We ran a mean-field microkinetic model on optB88-vdW//rev-vdW-DF2 (worse than guessing on published processes) on HCOOH-based thermal ALD of rhodium from [Rh(η⁵-C5H5)(1,5-COD)] on Rh(211) (doses: 10 Pa for 2 s then 100 Pa for 10 s, with 5 s purges, cod: 1,5-cyclooctadiene) (remark: this model missed its lab check; every site acts as a step edge in the model; the precursor already loosens a ligand as it lands; the model has no sink for the precursor's carbon, so any that stays limits growth; no sign that the precursor is stable) and found that its highest temperature of the ALD window, scanned from 50 to 400 °C is 400 °C.